DFT results

film of tetragonal tin(100) on Cu3Au-type NbIr$_3$(100)
functional: r2SCAN+rVV10
work of separation: 3.79 J/m²
shortest distance across: 2.66 Å
contact potential: -0.945 eV

Fm-3m RbBr(110) on Pnnm InS(100)
functional: r2SCAN+rVV10
work of separation: 0.101 J/m²
shortest distance across: 3.28 Å
interface dipole: -0.274 eV

Cmcm LaRh(010) on I4/mmm WSi2(001)
functional: r2SCAN+rVV10
work of separation: 2.83 J/m²
shortest distance across: 2.27 Å
contact potential: -1.76 eV

film of orthorhombic platinum silicide (100) on orthorhombic molybdenum trioxide (100)
functional: r2SCAN+rVV10
remark: this method failed a lab check: work of separation
work of separation: 1.24 J/m²

zirconium nitride iodide/Mo$_{0.25}$W$_{0.75}$Se$_2$ heterobilayer
functional: r2SCAN+rVV10
binding energy: 16.2 meV/Å²
spacing: 3.69 Å
interface dipole: -0.0739 eV

monoclinic SrBi$_2$O$_4$(100) on top of titanium dioxide (101) [I4$_1$/amd]
functional: r2SCAN+rVV10 with HSE06 band edges
valence offset (film less substrate): 0.913 eV
conduction offset (film less substrate): 0.854 eV

Fm-3m CaS(100) on R-3m Al4C3(0001)
functional: r2SCAN+rVV10 with HSE06 band edges
valence offset (film less substrate): -1.31 eV
conduction offset (film less substrate): -0.0526 eV

Cd$_{0.125}$Mg$_{0.875}$S$_{0.625}$Se$_{0.375}$/InAsP (P fraction 0.4375) heterostructure grown on InP(110)
functional: HSE06 + spin-orbit coupling
remark: this method failed a lab check: barrier for electrons
electron barrier from the first layer into the second: -0.775 eV

film of 3C-Ag(111) on cubic ScNiSb(110), lattice match 3
functional: r2SCAN+rVV10
shortest distance across: 2.59 Å
interface dipole: 0.592 eV

film of spinel zinc rhodium oxide (100) on half-Heusler TaRuSb(100)
functional: r2SCAN+rVV10
work of separation: 4.19 J/m²
shortest distance across: 1.89 Å
interface dipole: 1.05 eV

MnNi2 (I41/amd), (118) surface
functional: r2SCAN
work function: 4.45 eV

film of tetragonal dimolybdenum nitride (101) on half-Heusler yttrium platinum antimonide (110)
functional: r2SCAN+rVV10
remark: this method failed a lab check: work of separation
work of separation: 2.87 J/m²